Computed values

step HCHO* → HCO* + H* on DMPD-precovered Ru(0001) (1.3 DMPD/nm²), 1.59 nm² cell, dmpd: 2,4-dimethylpentadienyl
functional: r²SCAN+rVV10//rev-vdW-DF2
remark: the same calculation in rev-vdW-DF2 missed its lab check on clean surfaces' barriers
activation barrier from the adsorbed reactant: 0.27 eV

bare Pt(111) slab, surface Pt atom (bonded to 9 Pt, and to C of the adsorbate; 0.2 Å above the adsorbate-free surface's top heavy atom; Pt-Pt 2.73 to 2.96 Å, Pt-adsorbate C 2.05 Å; one of 4 alike) beside reacted Mo(CO)6 (split into C5MoO5 (on Pt) and CO (on Pt)), coverage 0.94 per nm²
functional: r²SCAN on r²SCAN+rVV10 geometries
remark: other products may be lower
Bader charge of Pt (ground state): 0.05 e
Bader charge of Pt (with the core hole, counting its charge): 0.11 e
range of the initial-state Pt 4f7/2 shifts over the like atoms (highest less lowest): 0.19 eV

clean (110) surface of GaAs, C atom (bonded to 3 H and C; one of 2 alike) of intact adsorbed iPrOH, coverage 0.74 per nm²
functional: HSE06 ΔSCF on r²SCAN+rVV10 geometries
remark: not checked against measurements
core-level C 1s binding-energy shift (relative to C bonded to 3 H and C in gaseous iPrOH, a mean over 2 such atoms): -0.42 eV

gaseous GaMe2(iPr-amd), name: (N,N'-diisopropylacetamidinato)dimethylgallium
functional: ωB97M-V//ωB97X-D3(BJ)
remark: the ion is at best metastable
root-mean-square radius of the extra electron's orbital in the relaxed anion: 2.0 Å

OH-terminated amorphous SiO$_2$ (4.1 OH nm⁻²), band of the bend of OH bonded to Si (mixed with the Si-O stretch of OH bonded to Si; motion of the slab's own bonds; the higher in wavenumber of 2 such; one mode per cell) at the reacting site after the step O-H* + HfCl4 → O-HfCl3* + HCl, 1.5 nm² cell
functional: r²SCAN+rVV10
remark: one small patch, and a learned potential made the glass; the product may have lower forms
share of the named motion in the band: 45 %

adsorbate-free Ta(110) surface, ordered monolayer of the carboxylic acid C12H25NO2 (R-COOH → RCOO* + ½ H2, R = 11-aminoundecyl), 5.21 molecules per nm², 2 per cell
functional: optB88-vdW on rev-vdW-DF2 geometries
remark: this kind of calculation missed its lab check; such changes were mostly too negative; noisy by about 0.05 eV; a carboxylate has bent over, and binds through its carbon too
change in work function on coating: -1.47 eV

the product complex of the gas-phase ligand exchange SiH(N(CH3)2)3 + Zn(C2H5)2 → Si(CH2CH3)(N(CH3)2)3 + ZnH(C2H5), singlet
functional: ωB97X-D3(BJ)
Zn-H distance (bond that the reaction forms): 1.59 Å
Zn-H Mayer bond order (bond that the reaction forms): 0.99

bare Mo(110), band of the antisymmetric stretch of H bonded to B and Mo (mixed with the symmetric stretch of H bonded to B and Mo; one mode per cell) at the reacting site after the step BH3 → BH2* + H*, 1.1 nm² cell
functional: rev-vdW-DF2
remark: such values missed their lab check in r2SCAN+rVV10; the product may have lower forms
harmonic wavenumber: 1045 cm-1

aqueous cleavage of the Ge-O bond of Ge(GeH3)2(OH)-OGeH3 (a cluster model of germanium's native oxide) by acid hydrolysis with H3O⁺, 3 further explicit waters, etchant at 1 mol/L, associative path
functional: ωB97M-V/C-PCM//B3LYP-D4
remark: this method missed its lab check; the change with temperature is unreliable
log10 of the Eyring rate per bond in s⁻¹ (80 °C, 1 mol/L of etchant): 4.4
log10 of the Eyring rate per bond in s⁻¹ (160 °C, 1 mol/L of etchant): 4.1

NbC (space group Fm$\bar{3}$m), Os-for-C substitution (Os$_\text{C}$)
functional: optB86b-vdW on r²SCAN geometries
remark: not checked against measurements
solution energy (against bulk Os and diamond): 6.08 eV

orthorhombic Hf$_{0.5}$Zr$_{0.5}$O$_2$(100) film on an amorphous SiO$_2$ substrate, Si atom (bonded to 1 H at 1.42 Å and 3 O at 1.61 to 1.66 Å; bonded to the added H; 1.1 Å into the amorphous SiO2 from the interface) at an O vacancy with added 2 H (charge 0; 0.3 Å into the amorphous SiO2 from the interface) in a stack
functional: PBEsol ΔSCF on HSE06 geometries
remark: atoms' shifts narrowly missed their lab check; one small model of the interface; the alloy is an ordered stand-in; atoms move off their sites; the frozen core made Si's shifts 12% too large in test molecules
core-level Si 2p binding-energy shift (relative to the mean line inside the amorphous SiO2 without the defect): -0.60 eV
initial-state part of the Si 2p shift (relative to the mean line inside the amorphous SiO2 without the defect): -0.07 eV
final-state (screening) part of the Si 2p shift (relative to the mean line inside the amorphous SiO2 without the defect): -0.53 eV

Si$_2$CN$_4$ (space group Aea2), W-for-Si substitution (W$_\text{Si}$)
functional: DFT (r2SCAN)
remark: this charge state isn't settled
Bader charge of the W atom (defect charge -1): 1.74 e

GaS (space group P6$_3$/mmc), β-GaS-type structure, in tension along [0001], other stresses relaxed
functional: r²SCAN+rVV10
Young's modulus (at small strain): 42 GPa

the reaction Hf(NH3)I2* → Hf(NH2)(HI)I* on Hf/N-terminated HfN(100)
functional: r²SCAN+rVV10//rev-vdW-DF2
remark: the same calculation in rev-vdW-DF2 missed its lab check; only an estimate, as no saddle converged
activation barrier from the adsorbed reactant: 1.67 eV

amorphous Ga-Zn oxide (Ga:Zn = 1:1), O atom (bonded to 2 Ga and 2 Zn; 2.90 Å from the defect) at an O vacancy holding one H (charge -1; as H on metal; the missing O was bonded to 1 Ga and 2 Zn; nearest metals Zn at 1.5 Å, Zn at 2.1 Å, Ga at 2.7 Å, Ga at 2.9 Å and Ga at 3.4 Å)
functional: LAK on r²SCAN geometries
remark: such values missed their lab check; a learned potential made the glass; metals trap two of the electrons
quadrupole coupling C_Q of ¹⁷O: 3.20 MHz

amorphous mixed oxide of indium, gallium and zinc in the atomic proportions 2:3:1, O atom (bonded to 2 In and 1 Ga at 1.82 to 2.21 Å), defect-free, quenched sample 6
functional: DFT (r2SCAN)
remark: such values missed their lab check; a learned potential made the glass
quadrupole coupling C_Q of ¹⁷O: 5.30 MHz
field-gradient asymmetry η: 0.30

amorphous mixed oxide of indium, gallium and zinc in the atomic proportions 1:3:2, O atom (bonded to 1 Ga and 3 Zn at 1.87 to 2.15 Å), defect-free, quenched sample 6
functional: HSE06 on r²SCAN geometries
remark: such values missed their lab check; a learned potential made the glass
quadrupole coupling C_Q of ¹⁷O: 2.72 MHz

SiBrCl$_3$(ads) → SiCl$_3$(ads) + Br(ads) on HfSi(210) (Si termination, b < c < a setting)
functional: harmonic transition-state theory on rev-vdW-DF2
remark: this method missed its lab check on barriers; the path may rise further; only an estimate, as no saddle converged
log10 of the forward rate constant in s⁻¹ (200 °C): 11.2
log10 of the forward rate constant in s⁻¹ (300 °C): 11.4
log10 of the forward rate constant in s⁻¹ (400 °C): 11.6
log10 of the backward rate constant in s⁻¹ (300 °C, per site at unit coverages): -8.5
log10 of the reaction probability per collision from the gas (300 °C): 0.0

w-AlN, Y–Mg complex (Y$_\text{Al}$–Mg$_\text{Al}$), charge 0, spin 1/2, about Cs symmetry, nucleus: N with 3 Al at 1.84 to 1.86 Å and 1 Mg at 1.98 Å, 3.09 Å from the atom with the most spin, mean of 2 alike
functional: DD-PBE0 on HSE06 geometries
isotropic ¹⁴N hyperfine coupling a: 1.19 MHz
axial ¹⁴N hyperfine coupling b (A∥ = a + 2b): 1.70 MHz
quadrupole coupling eQVzz/h of ¹⁴N: -0.54 MHz
net spin on the atom (in its Voronoi cell): 0.030 electrons

AlEt3 adsorbed on chlorinated monoclinic HfO2(-111), with 2.3 terminal Cl and 6.9 bridging Cl per nm², coverage 0.76 per nm², intact
functional: r²SCAN+rVV10
net Bader charge on the adsorbate: 0.02 e
vacuum level shift on adsorption: 0.34 eV

amorphous In-Ga oxide (In:Ga = 1:2), In atom (with a share of the trapped electrons; neighbours O at 2.17, 2.19, 2.20 and 2.25 Å; nearest metal In at 2.94 Å; 1.91 Å from the defect) at an O vacancy holding one H (charge -1; as H on metal; the missing O was bonded to 2 In and 1 Ga; nearest metals In at 1.9 Å, In at 1.9 Å, Ga at 1.9 Å, In at 3.3 Å and Ga at 3.5 Å)
functional: LAK ΔSCF on r²SCAN geometries
remark: not checked against measurements; a learned potential made the glass; metals trap two of the electrons, and in HSE06 such forms are almost never as stable as charge +1; without the cell's charged background, about 0.2 eV higher per unit of positive charge
core-level In 3d binding-energy shift (relative to its element's mean in the defect-free film): -0.31 eV

clean (100) surface of TiN, Si atom (in SiH3; bonded to 3 H, and to N of the surface) of the adsorbed product of the step Si2H6 → SiH3* + SiH3*, coverage 0.86 per nm²
functional: r²SCAN on r²SCAN+rVV10 geometries
remark: the product may have lower forms
Bader charge of Si (ground state): 2.69 e
Bader charge of Si (with the core hole, counting its charge): 1.78 e
adsorbate's gain of Bader electrons with the core hole (which overstates the charge transfer): 0.86

N$_2$ adsorption on clean P4_2/mnm TiO$_2$(110), coverage 0.87 per nm², intact
functional: RPBE-D3//r²SCAN+rVV10
remark: depends on the slab's thickness
adsorption energy (negative if bound): -0.24 eV

cubic diamond (C), substitutional Be dopant (Be$_\text{C}$), charge +1, spin 3/2, about Td symmetry, nucleus: C with 4 C at 1.53 to 1.55 Å, 3.9 Å from the atom with the most spin, mean of 12 alike
functional: r²SCAN on HSE06 geometries
net spin on the atom (in its Voronoi cell): 0.037 electrons

thulium-doped Hf$_{0.5}$Zr$_{0.5}$O$_2$ in the polar Pca2_1 phase, Tm on 12.5% of cation sites with compensating V_O on 3.12% of O sites, stress-free, one quasi-random Hf14Zr14Tm4O62 cell, single domain, axis 1 the long one and 3 along the polarization as counted from fluorite
functional: DFT (r2SCAN)
remark: not checked against measurements; functionals disagree widely
piezoelectric constant e33: -0.52 C/m²

CH$_3$CH$_2$I adsorbed on Rh(111) with an F precoverage of 9.9 nm⁻², 1.01 nm² cell
functional: optB88-vdW//rev-vdW-DF2
remark: the same calculation in rev-vdW-DF2 missed its lab check on clean surfaces
adsorption energy (negative if bound): -1.73 eV
change in adsorption energy from the clean surface (positive if weaker): -0.41 eV

gas-phase dissociative electron attachment e⁻ + Si(OMe)3(acac) → Si(OMe)2(acac) + OCH3⁻, acac: acetylacetonato
functional: PBE0-D3(BJ)//ωB97X-D3(BJ)
remark: not checked against measurements
thermochemical threshold energy at 0 K: 1.38 eV

MgO (space group Fm$\bar{3}$m), Li–B complex (Li$_\text{Mg}$–B$_\text{Mg}$), charge 0
functional: DFT (r2SCAN)
Bader charge of Mg (one atom 3.2 Å from the defect's centre): 1.67 e
Bader charge of O (one atom 3.2 Å from the defect's centre): -1.64 e
Bader charge of Mg (one atom 3.4 Å from the defect's centre): 1.67 e
Bader charge of Mg (mean over 2 atoms 3.7 Å from the defect's centre): 1.67 e
Bader charge of O (mean over 2 atoms 3.9 Å from the defect's centre): -1.64 e
Bader charge of Mg (one atom 3.9 Å from the defect's centre): 1.67 e

amorphous In-Ga-Zn oxide (In:Ga:Zn = 1:3:6), O atom (bonded to 1 Ga and 3 Zn; 3.62 Å from the defect) at an O vacancy (charge +2; the missing O was bonded to 1 Ga and 3 Zn; nearest metals Zn at 2.3 Å, Zn at 2.5 Å, Zn at 2.6 Å, Ga at 2.8 Å and Zn at 3.2 Å)
functional: HSE06 on r²SCAN geometries
remark: such values missed their lab check; a learned potential made the glass; includes a lasting rearrangement of the glass
quadrupole coupling C_Q of ¹⁷O: 1.91 MHz

tetragonal P42/nmc ZrO$_2$ with La and W substituting 12.5% and 6.25% of the cations, respectively, stress-free, one quasi-random Zr26La4W2O64 cell
functional: HSE06 on r²SCAN+rVV10 geometries
remark: the same calculation in r2SCAN+rVV10 missed its lab check; the tetragonal cell is distorted, and is tetragonal only on average
energy relative to the polar Pca21 phase: -34.2 meV per formula unit

amorphous indium zinc oxide with an atomic In:Zn ratio of 1:2, Zn atom (bonded to 4 O; 3.61 Å from the defect) at an O vacancy holding two H (charge 0; as two H on metals; the missing O was bonded to 1 In and 3 Zn; nearest metals Zn at 1.9 Å, Zn at 2.0 Å, In at 2.1 Å, Zn at 2.7 Å and Zn at 2.9 Å)
functional: HSE06 on r²SCAN geometries
remark: such values missed their lab check; a learned potential made the glass
quadrupole coupling C_Q of ⁶⁷Zn: -9.1 MHz

amorphous gallium zinc oxide with an atomic Ga:Zn ratio of 1:2, Zn atom (with a share of the trapped electrons; neighbours O at 1.97, 2.06 and 2.23 Å; nearest metal Ga at 2.57 Å; 3.48 Å from the defect) at an O vacancy holding one H (charge -1; as H on metal; the missing O was bonded to 1 Ga and 3 Zn; nearest metals Zn at 1.8 Å, Zn at 1.9 Å, Ga at 2.3 Å, Zn at 2.4 Å and Zn at 3.3 Å)
functional: LAK ΔSCF on r²SCAN geometries
remark: not checked against measurements; a learned potential made the glass; metals trap two of the electrons, and in HSE06 such forms are almost never as stable as charge +1; includes a lasting rearrangement of the glass; without the cell's charged background, about 0.2 eV higher per unit of positive charge
core-level Zn 2p binding-energy shift (relative to its element's mean in the defect-free film): 0.19 eV